## Al₃NiPt₂Zr₂Hf [Ima2]
GGA-PBEsol results
volume per atom: 17 Å³ per atom

## Cr3W6Ta2 [C2/m]
HISS results
volume per atom: 15 Å³ per atom